Simulation summary

Calculations on SeS (space group P2$_1$2$_1$2$_1$, no. 19) with rVV10 yield an a-axis lattice constant of 6.707 Å, a unit cell dimension b of 7.432 Å and a cell parameter along the c axis of 8.436 Å. With r²SCAN, we obtain for N substituting for C (site 2 of 3) in Ti4VAl2C3 (space group R3m) (1 in 12) an a-axis lattice constant of 3.025 Å, a cell parameter along the c axis of 47.91 Å, a ⟨d⟩ from the doped site to its 6 NNs of 2.107 Å and a ΔV$_{atom}$/V$_{atom}$ of -0.573 %. With HSE06, we obtain for S$_{O}$ in K$_2$H$_6$PbO$_6$ (space group R$\bar{3}$, no. 148) (1 in 24) an a-axis lattice constant of 7.007 Å, a cell parameter along the c axis of 12.46 Å, an average distance from the dopant site to its nearest neighbor of 1.974 Å and a ΔV$_{atom}$/V$_{atom}$ of 4.913 %. With r²SCAN, we obtain for Ta$_{Sc}$ in intermetallic Sc$_2$AgZn (space group P4/mmm, no. 123) (1 in 16) an a-axis lattice constant of 3.366 Å, a cell parameter along the c axis of 6.693 Å, a ⟨d⟩ from the doped site to its 14 NNs of 3.069 Å and a ΔV$_{atom}$/V$_{atom}$ of -1.075 %. With r²SCAN, we obtain for Au substituting for Ir in Y2IrNi3 (space group R-3m) (1 in 4) an a-axis lattice constant of 5.072 Å, a cell parameter along the c axis of 12.88 Å, a ⟨d⟩ from the doped site to its 6 NNs of 2.630 Å and a ΔV$_{atom}$/V$_{atom}$ of 1.131 %. Calculations on As$_{Se}$ (next to 3 Ti) in MoTiSe$_2$Te$_2$ (space group P3m1, no. 156) (1 in 8) with r²SCAN+rVV10 yield an a-axis lattice constant of 3.515 Å, a ⟨d⟩ from the doped site to its 3 NNs of 2.495 Å and a ΔV$_{atom}$/V$_{atom}$ of -0.751 %. With PBEsol, we obtain for a (110) film of Ir4Zn5 (about 11 Å thick ({100} on the underlying cubic axes)) an a-axis lattice constant of 3.873 Å, a unit cell dimension b of 11.24 Å, a mean nearest-neighbour (NN) spacing of 2.576 Å and a thickness between the outermost atoms of 9.946 Å. With r²SCAN, we obtain for As$_{P}$ (4-fold site) in Sr$_2$Zn$_2$P$_3$ (strontium zinc phosphide) (space group P$\bar{1}$, no. 2) (1 in 12) an a-axis lattice constant of 4.160 Å, a unit cell dimension b of 8.231 Å, a cell parameter along the c axis of 9.662 Å, a ⟨d⟩ from the doped site to its 4 NNs of 2.553 Å and a ΔV$_{atom}$/V$_{atom}$ of 0.796 %. With PBEsol, we obtain for Mn$_{Cr}$ in A15 RhCr$_3$ (1 in 24) (remark: doubtful) an a-axis lattice constant of 4.576 Å, a ⟨d⟩ from the doped site to its 14 NNs of 2.656 Å and a ΔV$_{atom}$/V$_{atom}$ of 0.204 %. When WN (hexagonal, P-6m2) is measured, the density is 15940 kg/m³. Calculations on WN (tungsten nitride) (space group I4$_1$md, no. 109) with r²SCAN yield an a-axis lattice constant of 2.876 Å, a cell parameter along the c axis of 9.837 Å, a density of 16.15 g/cm^3, a mean nearest-neighbour (NN) spacing of 2.161 Å and an avg. distance from W to its 6 NNs of 2.190 Å. With r²SCAN, we obtain for Ag substituting for Pb in PtPb2 (space group I4/mcm) (1 in 16) an a-axis lattice constant of 6.980 Å, a cell parameter along the c axis of 5.766 Å, a ⟨d⟩ from the doped site to its 15 NNs of 3.371 Å and a ΔV$_{atom}$/V$_{atom}$ of -1.871 %. With HSE06, we obtain for Sb$_{Cd}$ in Mg$_2$CdZnS$_4$ (magnesium cadmium zinc sulfide) (space group I$\bar{4}$2m, no. 121) (1 in 5) an a-axis lattice constant of 5.771 Å, a cell parameter along the c axis of 10.99 Å, a ⟨d⟩ from the doped site to its 4 NNs of 2.726 Å and a ΔV$_{atom}$/V$_{atom}$ of 1.158 %.